{"formula": "a-InGaZnO4 cooled at a rate of 270 × 10¹² K/s", "case": "O atom (neighbours Ga at 1.83 Å (which has 4 O), Zn at 2.07 Å (4 O), Zn at 2.07 Å (3 O), In at 2.14 Å (6 O); 3.06 Å from the defect) at an O vacancy (charge +2; the missing O was bonded to 1 In, 1 Ga and 1 Zn; nearest metals Zn at 2.1 Å, In at 2.5 Å, Ga at 3.0 Å, Ga at 3.1 Å and Ga at 3.5 Å), spectrum broadened by 1 eV, photon energies calibrated using the experimental ZnO peak", "xc": "r2SCAN with half a core hole", "remark": "not checked against measurements; a learned potential made the glass", "absolute height of the 1st of 3 peaks in the oxygen K-edge absorption spectrum [Mb]": 1.01, "O K-edge XAS intensity at the top of peak 2 of 3 (as a cross section) [Mb]": 1.33, "O K-edge XAS peak height (absolute cross section, 3rd of 3 peaks) [Mb]": 0.86}
{"formula": "In-Zn-O in the amorphous phase (In:Zn at. ratio 1:3)", "case": "O atom (bonded to 1 In and 4 Zn; 2.91 Å from the defect) at an O vacancy holding two H (charge +2; as one H on metal and a hydroxyl; the missing O was bonded to 1 In and 3 Zn; nearest metals Zn at 2.0 Å, Zn at 2.3 Å, Zn at 2.4 Å, In at 2.4 Å and Zn at 3.2 Å)", "xc": "r2SCAN", "remark": "not checked against measurements; a learned potential made the glass; without the cell's charged background, about 0.2 eV higher per unit of positive charge; with the core hole its sign may differ", "initial-state O 1s core-level binding energy shift relative to the O average in the defect-free film [eV]": 0.64, "initial-state contribution to the O 1s binding energy shift, referenced to the same atom with no defect present [eV]": 0.31}
{"formula": "surface reaction CH2NCCH* + O* ⟶ CHCNCH* + OH* on the Ru(10-11) slab", "xc": "RPBE//rev-vdW-DF2", "E_TS − E_IS, with the reactants adsorbed separately as the initial state [eV]": 1.99}
{"formula": "Si(100)-(2×1) slab fully H-capped at the dimers, one H per dimer atom", "case": "etch step (*Ge)(*Si)(*SiH)SiH + F2(g) → (*Ge)(*SiH)SiHF + *SiF (F2 breaking the Si-Si back bond; Ge in place of one of the site's Si neighbours), surface unit cell of 1.18 nm²", "xc": "r2SCAN+rVV10", "zero-point energy correction to the reaction energy, from separated reactants to product [eV]": 0.08}